Simulation summary

| Compound | System | Functional | Remark | NQCC C_Q for ¹⁷O [MHz] | Electric field gradient asymmetry parameter |
|---|---|---|---|---|---|
| InGaZnO<sub>4</sub> quenched into the amorphous state at 3 K ps⁻¹ | O atom (neighbours Ga at 1.80 Å (which has 4 O), Ga at 1.85 Å (4 O), In at 2.16 Å (6 O); 3.65 Å from the defect) at an O vacancy holding one H (charge +1; as H on metal; the missing O was bonded to 1 In, 1 Ga and 2 Zn; nearest metals Zn at 1.8 Å, In at 2.2 Å, Zn at 2.3 Å, Zn at 3.0 Å and Ga at 3.1 Å) | r²SCAN | such values missed their lab check; a learned potential made the glass | 5.25 | 0.40 |